Simulation summary

Task: estimate the HSE06 with spin–orbit coupling result for electrons in Se2S (P1).
Answer: Seebeck coefficient at 300 K (doping 1e+18 per cm³) -468 μV/K, Seebeck coefficient at 300 K (doping 1e+19 per cm³) -277 μV/K, Seebeck coefficient at 300 K (doping 1e+20 per cm³) -114 μV/K and Seebeck coefficient at 300 K (doping 1e+21 per cm³) -28 μV/K

Q: What does r²SCAN with spin–orbit coupling give for electrons in BaPd (Cmcm) (remark: The undoped crystal's own electrons and holes change the coefficient by 10 μV/K or more up to 10²⁰ per cm³ at 300 K, up to 10²⁰ at 600 K and up to 10²¹ at 900 K, and the second set's often at heavier doping and lower temperature too. Those values, of which some even have their sign reversed, hang on the overlap, and on giving electrons and holes the same relaxation time)?
A: The Seebeck coefficient at 300 K (doping 1e+18 per cm³) is 28 μV/K, the Seebeck coefficient at 300 K (doping 1e+19 per cm³) is 27 μV/K, the Seebeck coefficient at 300 K (doping 1e+20 per cm³) is 18 μV/K and the Seebeck coefficient at 300 K (doping 1e+21 per cm³) is -34 μV/K.

Task: estimate the HSE06 with spin–orbit coupling result for electron carriers in Sc6WO12 (R-3, rhombohedral) (remark: The electrons are so heavy that they may hop rather than move in bands, which the calculation assumes).
Answer: Seebeck coefficient at 300 K (doping 1e+18 per cm³) -755 μV/K, Seebeck coefficient at 300 K (doping 1e+19 per cm³) -557 μV/K, Seebeck coefficient at 300 K (doping 1e+20 per cm³) -358 μV/K and Seebeck coefficient at 300 K (doping 1e+21 per cm³) -154 μV/K

Task: estimate the r²SCAN with spin–orbit coupling result for electrons in NbSeCl3 (P2/c) (remark: The undoped crystal's own electrons and holes change the coefficient by 10 μV/K or more up to 10¹⁹ per cm³ at 900 K, and the second set's often at heavier doping and lower temperature too. Those values hang on the gap, and on giving electrons and holes the same relaxation time. r2SCAN usually makes a gap too narrow. HSE06 gives these bands a gap of 1.81 eV).
Answer: Seebeck coefficient at 300 K (doping 1e+18 per cm³) -595 μV/K, Seebeck coefficient at 300 K (doping 1e+19 per cm³) -398 μV/K, Seebeck coefficient at 300 K (doping 1e+20 per cm³) -212 μV/K and Seebeck coefficient at 300 K (doping 1e+21 per cm³) -66 μV/K

Q: What does HSE06 with spin–orbit coupling give for electrons in In2SiF6 (Fmmm)?
A: The Seebeck coefficient at 300 K (doping 1e+18 per cm³) is -516 μV/K, the Seebeck coefficient at 300 K (doping 1e+19 per cm³) is -320 μV/K, the Seebeck coefficient at 300 K (doping 1e+20 per cm³) is -142 μV/K and the Seebeck coefficient at 300 K (doping 1e+21 per cm³) is -37 μV/K.

Task: estimate the r²SCAN with spin–orbit coupling result for electron carriers in Ga5As2PS3 (Pmm2, orthorhombic).
Answer: Seebeck coefficient at 300 K (doping 1e+18 per cm³) -317 μV/K, Seebeck coefficient at 300 K (doping 1e+19 per cm³) -158 μV/K and Seebeck coefficient at 300 K (doping 1e+20 per cm³) -58 μV/K

Q: What does HSE06 with spin–orbit coupling give for p-type carriers in Tl3SbS3 (R3m, rhombohedral)?
A: The Seebeck coefficient at 300 K (doping 1e+18 per cm³) is 508 μV/K, the Seebeck coefficient at 300 K (doping 1e+19 per cm³) is 313 μV/K, the Seebeck coefficient at 300 K (doping 1e+20 per cm³) is 142 μV/K and the Seebeck coefficient at 300 K (doping 1e+21 per cm³) is 69 μV/K.

Q: What does r²SCAN with spin–orbit coupling give for p-type carriers in NdRuAsO (P4/nmm, tetragonal) (remark: The undoped crystal's own electrons and holes change the coefficient by 10 μV/K or more up to 10²¹ per cm³ at 300 K, up to 10²¹ at 600 K and up to 10²¹ at 900 K, and the second set's often at heavier doping and lower temperature too. Those values hang on the overlap, and on giving electrons and holes the same relaxation time. r2SCAN can close a real gap. In the DFT code and without spin-orbit coupling, HSE06 gives these bands no gap)?
A: The Seebeck coefficient at 300 K (doping 1e+18 per cm³) is 3 μV/K, the Seebeck coefficient at 300 K (doping 1e+19 per cm³) is 3 μV/K, the Seebeck coefficient at 300 K (doping 1e+20 per cm³) is 3 μV/K and the Seebeck coefficient at 300 K (doping 1e+21 per cm³) is 1 μV/K.

Task: estimate the r²SCAN with spin–orbit coupling result for electron carriers in Pb3TiO6 (Cmc21, orthorhombic).
Answer: Seebeck coefficient at 300 K (doping 1e+18 per cm³) -448 μV/K, Seebeck coefficient at 300 K (doping 1e+19 per cm³) -256 μV/K, Seebeck coefficient at 300 K (doping 1e+20 per cm³) -101 μV/K and Seebeck coefficient at 300 K (doping 1e+21 per cm³) -34 μV/K

Q: What does r²SCAN with spin–orbit coupling give for p-type carriers in Te2SO7 (Pmn21, orthorhombic)?
A: The Seebeck coefficient at 300 K (doping 1e+18 per cm³) is 643 μV/K, the Seebeck coefficient at 300 K (doping 1e+19 per cm³) is 446 μV/K, the Seebeck coefficient at 300 K (doping 1e+20 per cm³) is 256 μV/K and the Seebeck coefficient at 300 K (doping 1e+21 per cm³) is 93 μV/K.

Q: What does HSE06 with spin–orbit coupling give for electron carriers in Mg2TaN3 (Cmc21, orthorhombic)?
A: The Seebeck coefficient at 300 K (doping 1e+18 per cm³) is -516 μV/K, the Seebeck coefficient at 300 K (doping 1e+19 per cm³) is -320 μV/K, the Seebeck coefficient at 300 K (doping 1e+20 per cm³) is -146 μV/K and the Seebeck coefficient at 300 K (doping 1e+21 per cm³) is -59 μV/K.

Q: What does r²SCAN with spin–orbit coupling give for electrons in BaAu2GeSe2S2 (C2) (remark: The undoped crystal's own electrons and holes change the coefficient by 10 μV/K or more up to 10¹⁸ per cm³ at 900 K, and the second set's often at heavier doping and lower temperature too. Those values hang on the gap, and on giving electrons and holes the same relaxation time. r2SCAN usually makes a gap too narrow. HSE06 gives these bands a gap of 1.38 eV)?
A: The Seebeck coefficient at 300 K (doping 1e+18 per cm³) is -443 μV/K, the Seebeck coefficient at 300 K (doping 1e+19 per cm³) is -249 μV/K, the Seebeck coefficient at 300 K (doping 1e+20 per cm³) is -89 μV/K and the Seebeck coefficient at 300 K (doping 1e+21 per cm³) is -37 μV/K.

Q: What does HSE06 with spin–orbit coupling give for electron carriers in Pt2NiGe (Fmmm, orthorhombic)?
A: The Seebeck coefficient at 300 K (doping 1e+18 per cm³) is 20 μV/K, the Seebeck coefficient at 300 K (doping 1e+19 per cm³) is 19 μV/K, the Seebeck coefficient at 300 K (doping 1e+20 per cm³) is 14 μV/K and the Seebeck coefficient at 300 K (doping 1e+21 per cm³) is -17 μV/K.

Q: What does r²SCAN with spin–orbit coupling give for electron carriers in LaYO2 (R-3m, rhombohedral) (remark: The undoped crystal's own electrons and holes change the coefficient by 10 μV/K or more up to 10²⁰ per cm³ at 300 K, up to 10²¹ at 600 K and up to 10²¹ at 900 K, and the second set's often at heavier doping and lower temperature too. Those values hang on the overlap, and on giving electrons and holes the same relaxation time. r2SCAN can close a real gap. HSE06 gives these bands no gap)?
A: The Seebeck coefficient at 300 K (doping 1e+18 per cm³) is -13 μV/K, the Seebeck coefficient at 300 K (doping 1e+19 per cm³) is -14 μV/K, the Seebeck coefficient at 300 K (doping 1e+20 per cm³) is -23 μV/K and the Seebeck coefficient at 300 K (doping 1e+21 per cm³) is -45 μV/K.

Task: estimate the HSE06 with spin–orbit coupling result for p-type carriers in defect chalcopyrite HgGa2S4.
Answer: Seebeck coefficient at 300 K (doping 1e+18 per cm³) 642 μV/K, Seebeck coefficient at 300 K (doping 1e+19 per cm³) 445 μV/K, Seebeck coefficient at 300 K (doping 1e+20 per cm³) 261 μV/K and Seebeck coefficient at 300 K (doping 1e+21 per cm³) 111 μV/K

Q: What does r²SCAN with spin–orbit coupling give for p-type carriers in pyrite-type PdAs2 (remark: The undoped crystal's own electrons and holes change the coefficient by 10 μV/K or more up to 10²¹ per cm³ at 300 K, up to 10²¹ at 600 K and up to 10²¹ at 900 K, and the second set's often at heavier doping and lower temperature too. Those values hang on the overlap, and on giving electrons and holes the same relaxation time. r2SCAN can close a real gap. HSE06 gives these bands no gap)?
A: The Seebeck coefficient at 300 K (doping 1e+18 per cm³) is 12 μV/K, the Seebeck coefficient at 300 K (doping 1e+19 per cm³) is 12 μV/K, the Seebeck coefficient at 300 K (doping 1e+20 per cm³) is 15 μV/K and the Seebeck coefficient at 300 K (doping 1e+21 per cm³) is 30 μV/K.